Computed values

DD-RSH-CAM gives K_Al in monoclinic Al₇BN₈ [Cm, #8] (ordered-alloy cell, site 4b, N coordination number 4, mean interatomic distance to these N atoms 1.90 Å) a nearest-neighbour K–N distance, charge state -2 of 2.34 Å and a magnitude of the K displacement from its lattice site for defect charge -2 of 0.30 Å.